First-principles data

When the (10-13) surface of trigonal Pd2PtCuHg2 [P3m1] is calculated with DFT (r2SCAN), the γ_surf is 1.05 J/m^2.

When rhombohedral Ti3N [R-3] is calculated with DFT (r2SCAN), the calculated electronic band gap is 0.00 eV.

We ran r²SCAN+rVV10 on Zn2InCrS5 [P3m1] and found that its calculated electronic band gap is 1.52 eV.

When Rb2KZrSeClF4 [Imm2] is calculated with DFT (r2SCAN), the ΔE_f is -2.95 eV per atom.

We ran DFT (r2SCAN) on cubic LaYIn2 [Fm-3m] and found that its volume per atom is 28.7 Å^3/atom.

When tetragonal FeIr3 [I4/mmm] is calculated with DFT (r2SCAN), the G-modulus is 168 GPa and the modulus of elasticity in tension is 426 GPa.

We ran r²SCAN+U on FeZrO2(O2) [Pc] and found that its volume per atom is 11.0 Å^3/atom.

When monoclinic YCoIn2 [P2/m] is calculated with DFT (r2SCAN), the calculated electronic band gap is 0.00 eV.

When LiSr4CuNi2N4 [Cmmm] (no spin) is calculated with DFT (r2SCAN), the volume per atom is 17.2 Å^3/atom.

When monoclinic ScIn3O3 [C2/m] is calculated with DFT (r2SCAN), the volume per atom is 16.9 Å^3/atom.

We ran hybrid DFT (HSE06) on tetragonal BiFeO4 [I4_1md] and found that its modulus of elasticity (HSE06) is 210 GPa, its modulus of rigidity from HSE06 is 81 GPa and its volumetric elastic modulus is 175 GPa.

When monoclinic Sr3Nb2CS4 [P2/m] is calculated with DFT (r2SCAN), the calculated electronic band gap is 0.00 eV.